CoFe2VTa2 (space group #12) by DFT-r2SCAN (remark: doubtful) -> mean nearest-neighbour (NN) distance of iron for a coordination number of 12 2.647 angstrom, mean nearest-neighbour (NN) distance of cobalt for a coordination number of 12 2.646 angstrom
FeCrB8 (space group #10) by DFT-r2SCAN -> mean nearest-neighbour (NN) distance of iron for a coordination number of 12 2.139 angstrom, mean nearest-neighbour (NN) distance of chromium for a coordination number of 12 2.162 angstrom
Ni5Fe3 (space group #10) by DFT-r2SCAN -> mean nearest-neighbour (NN) distance of iron for a coordination number of 12 2.503 angstrom